Calculated properties

monoclinic ordered Sn₀.₁Si₀.₄Ge₀.₅ (space group #8), [001] axis strained uniaxially by -2%
functional: r2SCAN meta-GGA
cell parameter a: 13.21 Å
lattice parameter b: 4.011 Å
c-axis lattice parameter: 9.595 Å
volumetric mass density: 4.430 g cm⁻³
nearest-neighbor distance averaged over all atoms: 2.398 Å
d_min(Si–first shell): 2.361 Å

monoclinic ordered Ga₀.₈Al₀.₂As₀.₆Sb₀.₄ (space group #8), biaxially strained by +1.6% in the (001) plane
functional: DFT (PBE)
mean atomic volume: 26.6 Å3/atom

Co2InSb (space group P21)
functional: r2SCAN meta-GGA
cell parameter a: 4.963 Å
lattice parameter b: 4.949 Å
c-axis lattice parameter: 5.017 Å
volumetric mass density: 9.569 g cm⁻³
nearest-neighbor distance averaged over all atoms: 2.527 Å
lattice parameter β (conventional cell): 93.50 deg

tetragonal Mn₃Se₂ (space group #99), +4.5% [100]/[001] shear strain
functional: DFT (PBEsol)
nearest-neighbor distance averaged over all atoms: 2.389 Å
d_min(Mn–first shell): 2.359 Å
longest center-to-vertex distance in the Mn coordination polyhedron: 2.609 Å

orthorhombic PdHfSi (space group #62)
functional: PET-MAD-S 1.6+D3(BJ) (machine-learned potential)
remark: without LO-TO splitting
highest Γ-point phonon frequency: 371 cm^-1

AuIn2 (space group Fm-3m), +1% biaxial strain in the (001) plane, other dimensions held
functional: DFT (PBEsol)
electronic DOS in a window of about ±0.2 eV centered on the Fermi energy: 0.352 states/eV per atom
mean magnitude of the group velocity on the Fermi surface: 11.30 10⁵ m/s
strain energy: 1.753 meV/atom
⟨σ_∥⟩ (tension positive): 1.496 GPa

tetragonal ordered PbHf₀.₅Zr₀.₅O₃ (space group #123)
functional: revPBE
mean atomic volume: 14.8 Å3/atom

In3Ag5O4 (space group Pm)
functional: SevenNet-0 (machine-learned potential)
frequency of the lowest Γ-point optical mode (negative values denote imaginary frequencies): 15.78 cm^-1